First-principles data

Within SevenNet-0+D3(BJ) (machine-learned potential), C substituting for P (site 3 of 5) in ordered Ga0.2Al0.8P in Cm, no. 8 (1/15 substitution) is found to have an energy of substitution of 2.2 eV.
Within DFT (PBE), the (110) surface of L10 PdNi in P4/mmm (11.3 Å film) is found to have a calculated energy band gap of 0.0 eV.
Within DFT (r2SCAN), a neutral C interstitial in ZrTiSi4 in F222 (36-atom cell, from the pure elements) is found to have a formation energy of 1.7 eV.
A sheet of Sb2TeSe2 was studied in DFT (PBEsol), where its formation enthalpy equals -0.1 eV/atom.
an α-Ge(1 1 0) slab (hydrogen-terminated film, 18.3 Å thick) was studied in DFT (PBE), where its CBM depth below vacuum equals 4.0 eV.
Within hybrid DFT (HSE06), CaRuO3 in I4/mcm, no. 140 is found to have a highest spin moment of any atom of 1.090 μ_B.
Within PBE+D3(BJ), a sheet of PbZnSe2 in R3m (4 layers) is found to have a cleaving energy of 0.3 J/m^2.
Al substituting for Ta in W2CTa in R-3m (1 in 7) was studied in SevenNet-l3i5 (machine-learned potential), where its energy of substitution equals 0.1 eV.